[r²SCAN+rVV10] HfH2Te in R-3m, (0001)-oriented surface: VBM depth below vacuum = 4.8 eV
[the Bethe-Salpeter equation (on r²SCAN's bands)] RuMg2H6 in Fm-3m: BSE binding energy of the lowest singlet exciton = 0.629 eV, splitting between the lowest singlet and the first non-dark singlet = 629 meV
[r2SCAN meta-GGA] Lu3Mn3Ga2Si in P-62m, (11-20) surface: surface formation energy = 1.6 J/m^2
[r2SCAN meta-GGA] westerveldite (iron monoarsenide): magnetization M = 0.0 μ_B/atom
[a fit to the RPA's screening (on r²SCAN's bands)] ilmenite-type lithium metaniobate in R-3: inverse screening length = 1.40 Å⁻¹
[r2SCAN meta-GGA] InAuCa2 in Fm-3m: cell volume per atom = 26 Å^3/atom
[HSE06+D3] NiNa2S2 in Cmc2_1: calculated minimum direct energy gap = 2.94 eV, volumetric mass density = 3.21 g/cm^3, decomposition energy ΔE_d (compound minus competing phases) = 29 meV per atom
[r2SCAN meta-GGA] Co7Ti4Si6 in Im-3m: cell volume per atom = 12 Å^3/atom
[r2SCAN meta-GGA] SnPb3Zr5 in P6_3/mcm: intraband plasma energy at the r2SCAN level = 2.87 eV, r2SCAN resistivity of a square wire of width 8 nm at 300 K = 40.5 micro-ohm cm, phonon-limited resistivity at 77 K from the Ziman formula (r2SCAN) = 8.85 micro-ohm cm, Drude transport lifetime τ_tr at T = 300 K = 11.94 fs, r2SCAN phonon-limited TCR at 300 K = 0.353 % per K, ρ_max/ρ_min over crystal directions in r2SCAN = 2.45
[r²SCAN+rVV10] YCaSi2 in Amm2: formation enthalpy = -0.7 eV per atom
[strained cells' levels (r²SCAN, without spin-orbit coupling)] γ-In2Se3 in P61: deformation potential E_def of the valence band = 1.6 eV
[r2SCAN meta-GGA] Gd2Cu2As3O in P21/m: modulus of rigidity = 45 GPa, tensile modulus = 115 GPa